Calculated properties

r²SCAN molecular dynamics gives the recoil ejection of Br from the surface of aminated monoclinic HfO2(001), with 3.8 bridging NH2 and 3.8 bridging OH per nm², then modified (NH2 replaced by Br: 0.9 per nm²) (primary knock-on atom Br, 0.19 Å deeper than the outermost atom, 1 Br–Hf bond to the slab, directed along the normal toward vacuum, 1.06 nm² cell, 0 K) (remark: not checked against measurements; it probably comes clear as an ion, and the cost of making it neutral is counted) an outward kinetic energy left to the Br once it has escaped (estimated after a recoil of 5.912 eV) of 0.09 eV.